{"formula": "initially clean Si(100)-p(2×2) with buckled dimers after adsorption of 6.8 HCl molecules per nm²", "case": "removal of one surface atom as SiCl2(g), cell area 1.18 nm²", "xc": "rev-vdW-DF2//r²SCAN+rVV10", "remark": "not checked against measurements; a rebuilt layer, which a real surface needn't reach; an upper bound", "minimum removal energy over the sites sampled, any ligands coming from the surface [eV]": 1.79}
{"formula": "initially bare GaAs(110), after adsorbing 4.4 HBr per nm²", "case": "removal of one surface atom as GaBr3(g), 1.35 nm² cell", "xc": "rev-vdW-DF2//r²SCAN+rVV10", "remark": "not checked against measurements; an upper bound", "minimum removal energy over the sites sampled, any ligands coming from the surface [eV]": 3.12}
{"formula": "Ru(10-10) + 4.4 S/nm² (adsorbed on the bare surface)", "case": "removal of one surface atom as Ru(g), cell area 0.92 nm²", "xc": "RPBE//r²SCAN+rVV10", "remark": "not checked against measurements; an upper bound; its electronic state is in doubt; r2SCAN+rVV10's magnetism here may be an artefact", "minimum removal energy over the sites sampled, any ligands coming from the surface [eV]": 6.53}
{"formula": "initially clean ZrN(100) after adsorption of 9.5 O atoms per nm²", "case": "removal of one surface atom as NO(g), cell area 0.84 nm²", "xc": "RPBE//r²SCAN+rVV10", "remark": "not checked against measurements; a rebuilt layer, which a real surface needn't reach; an upper bound; the slab may be too thin", "minimum removal energy over the sites sampled, any ligands coming from the surface [eV]": 7.49}
{"formula": "initially bare Ge(100), with buckled dimers (p(2×2)), after adsorbing 7.8 Cl per nm²", "case": "removal of one surface atom as GeCl4(g), 1.28 nm² cell", "xc": "RPBE//r²SCAN+rVV10", "remark": "not checked against measurements; a rebuilt layer, which a real surface needn't reach; an upper bound", "minimum removal energy over the sites sampled, any ligands coming from the surface [eV]": 0.55}